Simulation summary

Compound & Symmetry & Theory & Result \\
\hline
elpasolite EuLiCs$_{2}$Cl$_{6}$ & - & hybrid DFT (HSE06) & calculated lowest direct bandgap 2.40 eV \\
Ir$_{2}$TiZr$_{2}$ & Immm, orthorhombic & DFT (r2SCAN) & mean Zr Bader volume 14.6 Å3; mean Ti Bader volume 11.8 Å3; mean Ir Bader volume 25.9 Å3 \\